Computed values

With rVV10, we obtain for a freestanding sheet of CaTlI₃ (space group P2₁/m) (2-layer) an energy of cleavage of 0.29 J/m².
With DSH, we obtain for Si2C3 (space group Cm) a calculated widest gap in the density of states around EF of 1.551 eV and a calculated HOMO-LUMO energy gap ΔEHL of 1.551 eV.